DFT results

Crystal; Space group; System; Functional; Remark; Result
CrB-type NbB; Cmcm; -; PET-OMAD-S (machine-learned potential); -; formation enthalpy -0.84 eV atom⁻¹
B2 CoAl; Pm-3m; +1% biaxial strain in the (111) plane; LDA; -; "density of states within about 0.2 eV of the Fermi energy 0.484 states/eV per atom; avg. Fermi velocity vF 3.139 10⁵ m/s; energy difference ΔE with respect to the unstrained lattice 3.326 meV atom⁻¹; mean in-plane stress (negative in compression) 4.568 GPa"
Pt5 Ta1; Cmmm, No. 65; -; GGA-PBEsol; -; lowest zone-center optical phonon frequency (negative if imaginary) 96.16 cm^-1
Cd6S4SeTe; P3m1; -; GGA-PBEsol; -; "arithmetic mean of the Voigt and Reuss shear moduli 15.50 GPa; Young's modulus (Voigt–Reuss–Hill average) 42.49 GPa; C11 76.72 GPa; C12 47.61 GPa; C13 38.96 GPa; C33 87.78 GPa"
ordered Cs0.5Rb0.5VN2; F-43m, No. 216; -; PBEsol+SOC; -; bulk modulus B 112 GPa
Sr2In2O5; I-42m; on the lattice of Ba2In2O5; r²SCAN; without LO-TO splitting; highest optical phonon frequency at Γ 673 cm^-1
Ba2 O6 Se1 Sr1; Fm-3m, No. 225; -; DD-r²SCANH; -; theoretical band gap Eg 5.80 eV
In2Ga3BN6; Pmm2; -; r²SCAN; -; electron band mass 0.16 m_e
Ge2 Ni1 Pt1 Zr2; P-4m2, No. 115; -; r²SCAN; -; "lowest zone-center optical phonon frequency (negative if imaginary) 125.8 cm^-1; average κL at 300 K 10.43 W/(m·K); κ_lat ⊥ c at 300 K 10.99 W/(m·K); c-axis κ_lat at 300 K 9.324 W/(m·K); mean phonon thermal conductivity κph at 300 K, excluding phonon-isotope scattering 11.08 W/(m·K)"
Hf3VN; Pm-3m; -; GGA-PBEsol; -; atomic volume 16.5 Å³/atom
Hg1 Pb1 Se1 Te1; Cm, No. 8; -; GGA-PBEsol; -; bulk modulus B 38 GPa
Al1 Ca1 Ga3; I4mm, No. 107; -; GGA-PBEsol; -; formation enthalpy -0.34 eV atom⁻¹
ordered Cs0.25Rb0.5K0.25H; P4/mmm, No. 123; (001)-plane biaxial strain: -4.5%; revTPSS; -; atomic volume 25.8 Å³/atom
Ge2 S1 Sn1 Te2; P3m1, No. 156; -; PET-OMAD-S (machine-learned potential); -; "C44 33.75 GPa; isotropic Poisson ratio (VRH) 0.262; longitudinal wave velocity of the polycrystalline aggregate 3.426 km/s; aggregate shear-wave velocity VS 1.947 km/s; elastic-constant Debye temperature TD 219.1 K"
Ag1 Au2 In2 Ni3; C222, No. 21; -; r²SCAN; -; density of states within about 0.2 eV of the Fermi energy 0.541 states/eV per atom
Hg1 Se1 Sn1; P3m1, No. 156; -; HSE; -; elastic-constant Debye temperature TD 94.50 K
magnesium molybdate; C2/c, No. 15; -; HSE; -; average Mg-site bond length (2 nearest neighbors) 1.988 Å
Ca2 N1 Ni1 Pt1; P4/mmm, No. 123; -; GGA-PBEsol; -; theoretical band gap Eg 0.00 eV
Ag3 Co1 Zn4; P4/mmm, No. 123; -; SevenNet-l3i5 (machine-learned potential); without LO-TO splitting; highest optical phonon frequency at Γ 236 cm^-1
Ta2W3Ni; R-3m; -; GGA-PBEsol; doubtful; intrinsic resistivity at 300 K 72.8 uOhm cm
Al1 Ga1 Y1; P-6m2, No. 187; at the lattice parameters of YAlSi; r²SCAN+D3(BJ)-ATM; -; bulk resistivity × MFP, basal plane 13.77 10⁻¹⁶ Ω m²
Bi1 Co1 S1; Pmn2_1, No. 31; -; r²SCAN; -; lowest zone-center optical phonon frequency (negative if imaginary) 86.52 cm^-1
RbCsI2O6; Pm; -; HSE; -; theoretical direct band gap 4.317 eV
Bi3 K3 S1 Se3 Te2; Cm, No. 8; -; PET-MAD-S 1.6 (machine-learned potential); -; "arithmetic mean of the Voigt and Reuss shear moduli 17.28 GPa; Young's modulus (Voigt–Reuss–Hill average) 43.41 GPa; highest Gamma-point phonon wavenumber of the calculated cell 189.9 cm^-1; mixing energy relative to KBiSSe and KBiTeSe in the R3m structure 13.53 meV atom⁻¹; isotropic Poisson ratio (VRH) 0.256; longitudinal wave velocity of the polycrystalline aggregate 3.112 km/s"